SrY3Pt2As4 in R3m, element: As by r2SCAN, initial state alone -> site-averaged As 3d5/2 BE (initial-state approximation) 39.71 eV, range of initial-state As 3d5/2 binding energies across sites 2.11 eV